First-principles data

1. hydroxylated α-cristobalite SiO2(101) (single silanols, 4.9 OH/nm²), band of the O-H stretch of weakly hydrogen-bonded OH bonded to Hf and Si (one mode per cell) at the reacting site after the step O-HfI3* + NH3 → O-HfI2(NH2)* + HI (earlier: HfI4 binds at O-H and loses I as HI), A_cell = 1.6 nm²: rev-vdW-DF2 (remark: such values missed their lab check in r2SCAN+rVV10; the product may have lower forms) band position (harmonic approximation) 3522 1/cm